First-principles data

Within LAK on r2SCAN geometries, an O atom (bonded to 3 In; 3.87 Å from the defect) at an O vacancy (charge 0; the missing O was bonded to 2 Ga and 3 Zn; nearest metals Zn at 1.7 Å, Ga at 1.7 Å, Ga at 2.3 Å, Zn at 2.4 Å and Zn at 2.5 Å) in low-density a-InGaZnO$_{4}$ model with ρ = 5.53 g·cm⁻³ (remark: such values missed their lab check; a learned potential made the glass) is found to have a ¹⁷O C_Q of 4.77 MHz.